the reaction Ir(cyclo[CH2CHCHCHCHCH])(EtCp)* → Ir(EtCp)* + cyclo[CH2CHCHCHCHCH]* on Ir(111) / rev-vdW-DF2 / breaking Ir-C bond distance at the TS 2.45 angstrom / magnitude of the TS imaginary frequency with the slab atoms held fixed 98 cm^-1 / transition-state net Bader charge of the adsorbate 0.15 e / ZPVE correction to the forward barrier height -0.03 eV
the reaction Ir(CH2CHCH2)2* → Ir(CH2CHCH2)* + CH2CHCH2* on Si-terminated IrSi(011) (axes b < a < c) / rev-vdW-DF2 (remark: the barrier may be too low, as DFT didn't follow the whole path) / breaking Ir-C bond distance at the TS 2.81 angstrom / magnitude of the TS imaginary frequency with the slab atoms held fixed 64 cm^-1 / transition-state net Bader charge of the adsorbate -0.75 e / ZPVE correction to the forward barrier height -0.04 eV
reaction IrCp(CO)2* + H* → Ir(CO)2* + CpH* on Al/Ir-terminated IrAl(110) / rev-vdW-DF2 (remark: a much lower path may exist; DFT didn't follow the whole path) / breaking Ir-C bond distance at the TS 2.48 angstrom / C–H distance in the transition state, forming bond 1.54 angstrom / magnitude of the TS imaginary frequency with the slab atoms held fixed 814 cm^-1 / transition-state net Bader charge of the adsorbate -1.01 e / ZPVE correction to the forward barrier height -0.03 eV